At the r²SCAN level, SrCoNiGe2 (space group I-4m2) shows a highest spin moment in any atom-centred sphere of 1.39 μB.

According to r²SCAN+U, Ba3TiMo2O9 (space group C2) has a highest spin moment in any atom-centred sphere of 1.04 μB and a relative energy of the lowest-lying non-altermagnetic spin structure (lowest altermagnet taken as zero) of -62 meV per magnetic atom.

At the r²SCAN level, TiCoSi (space group P-62m) shows a highest spin moment in any atom-centred sphere of 0.92 μB.

At the r²SCAN+rVV10 level, AgMgCl4 (space group P21/c) shows a highest spin moment in any atom-centred sphere of 0.37 μB and a relative energy of the lowest-lying non-altermagnetic spin structure (lowest altermagnet taken as zero) of -7.5 meV per magnetic atom.

At the r²SCAN level, Nb6CoGa (space group Pm-3) shows a highest spin moment in any atom-centred sphere of 1.54 μB.

At the r²SCAN level, Ba2Cu2PuS5 (space group C2/m) shows a highest spin moment in any atom-centred sphere of 4.18 μB.

According to r²SCAN+U, Sr2Ti2O5 (space group Pbam) has a highest spin moment in any atom-centred sphere of 0.46 μB and a relative energy of the lowest-lying non-altermagnetic spin structure (lowest altermagnet taken as zero) of -54 meV per magnetic atom.

At the r²SCAN level, BaGd2Sc2O7 (space group P42/mnm) shows a highest spin moment in any atom-centred sphere of 6.82 μB, an average spin splitting in the highest 1 eV of occupied states of 0.007 eV, an average spin splitting in the lowest 1 eV of unoccupied states of 0.002 eV and a relative energy of the lowest-lying non-altermagnetic spin structure (lowest altermagnet taken as zero) of 0.0 meV per magnetic atom.

According to r²SCAN+U, La2CuRuO6 (space group P-1) has a highest spin moment in any atom-centred sphere of 1.16 μB.

At the r²SCAN+U level, Sr2GdWO6 (space group C2/m) shows a highest spin moment in any atom-centred sphere of 6.83 μB.

At the r²SCAN level, Nb4V2C3S3 (space group C2/c) shows a highest spin moment in any atom-centred sphere of 1.05 μB and a relative energy of the lowest-lying non-altermagnetic spin structure (lowest altermagnet taken as zero) of -48 meV per magnetic atom.

According to r²SCAN, Ti5Fe4Sb4 (space group R3m) has a highest spin moment in any atom-centred sphere of 1.91 μB.

At the r²SCAN level, Sc3Ti (space group Imm2) shows a highest spin moment in any atom-centred sphere of 1.45 μB.

According to r²SCAN+U, Tl4WF7 (space group C2/m) has a highest spin moment in any atom-centred sphere of 1.49 μB.

According to r²SCAN, V2Ni9Pd (space group P4/mmm) has a highest spin moment in any atom-centred sphere of 0.55 μB.

According to r²SCAN+U+rVV10, Fe2SbCl8 (space group C2/m) has a highest spin moment in any atom-centred sphere of 3.59 μB.

At the r²SCAN+U level, LaYMo2O8 (space group I-4) shows a highest spin moment in any atom-centred sphere of 0.47 μB.

According to r²SCAN, W2MnB2 (space group P4/mbm) has a highest spin moment in any atom-centred sphere of 2.43 μB, an average spin splitting in the highest 1 eV of occupied states of 0.052 eV, an average spin splitting in the lowest 1 eV of unoccupied states of 0.061 eV, a maximal spin polarization P of the charge current of 0.0 % and a relative energy of the lowest-lying non-altermagnetic spin structure (lowest altermagnet taken as zero) of 5.0 meV per magnetic atom.

According to r²SCAN, LaMnGe3 (space group I4mm) has a highest spin moment in any atom-centred sphere of 2.97 μB.

At the r²SCAN level, Co3VSe2S2 (space group Cmm2) shows a highest spin moment in any atom-centred sphere of 1.81 μB.

According to r²SCAN+U, MnInF3 (space group Ama2) has a highest spin moment in any atom-centred sphere of 4.09 μB and a relative energy of the lowest-lying non-altermagnetic spin structure (lowest altermagnet taken as zero) of -7.5 meV per magnetic atom.

At the r²SCAN+U+rVV10 level, Tl2CoCl4 (space group P21/m) shows a highest spin moment in any atom-centred sphere of 2.56 μB.

At the r²SCAN level, K2RuO3(OH)2 (space group P212121) shows a highest spin moment in any atom-centred sphere of 0.80 μB, an average spin splitting in the highest 1 eV of occupied states of 0.001 eV, an average spin splitting in the lowest 1 eV of unoccupied states of 0.00 eV and a relative energy of the lowest-lying non-altermagnetic spin structure (lowest altermagnet taken as zero) of 0.4 meV per magnetic atom.

According to r²SCAN+U, K2LiCoF6 (space group Immm) has a highest spin moment in any atom-centred sphere of 3.15 μB.